PbHfO3 (I4/m), +3% biaxial strain in the (001) plane, other dimensions held by GGA-PBEsol → mean electron mass 0.41 m_e
Li3Te4TaO12 (P1), -2.25% biaxial strain in the (001) plane by GGA-PBE → mean electron mass 1.31 m_e
Al₃GaIn₂N₆ (Cm), +1.2% [100] uniaxial strain by GGA-PBEsol → mean electron mass 0.19 m_e
H₂NbO₆Ta (R3̄) by LDA → mean electron mass 0.51 m_e